[r2SCAN+rVV10] tetragonal Rb2CuCl4 (rubidium tetrachlorocuprate) (space group P4/mmm): calculated least direct gap = 1.36 eV